Computed values

With r²SCAN, we obtain for Ni2MoSi2 (I4/mmm, tetragonal) an E_form of -0.36 eV atom⁻¹.
With GGA-PBEsol, we obtain for Pt2Ni2Ge3Si (Pm) an atomic volume of 14.4 Å³ per atom.